Within HSE06 hybrid DFT, ThEuSi₂O₇ in C2, #5 is found to have a theoretical minimum direct energy gap of 2.42 eV and a theoretical band gap with SOC of 2.15 eV.
Within r2SCAN meta-GGA, Mo₂PuRbO₈ in P3̄m1, #164 is found to have an electron effective mass of 5.80 m_e.